Within LAK + Boltzmann transport with a constant mean free path, EuGe2-type CaSi2 in P-3m1 (r2SCAN structure) (remark: not checked against measurements) is found to have a relative resistivity change in a transverse magnetic field (orbital effect, averaged over three axes, B times mean free path of 100 T nm) of 0.77 %, a relative resistivity change in a transverse magnetic field (orbital effect, averaged over three axes, B times mean free path of 1000 T nm) of 44 %, a three-axis-averaged longitudinal orbital magnetoresistance at Bλ = 100 T·nm of 0.21 % and a three-axis-averaged longitudinal orbital magnetoresistance at Bλ = 1000 T·nm of 8.2 %. Within HSE06 on r2SCAN geometries, an O atom (bonded to 2 In and 1 Zn at 1.89 to 2.23 Å) in InGaZnO₄ (amorphous, low density, 4.75 g/cm³) (defect-free, quenched sample 6) (remark: such values missed their lab check; a learned potential made the glass) is found to have a ¹⁷O quadrupolar coupling constant C_Q of 5.23 MHz.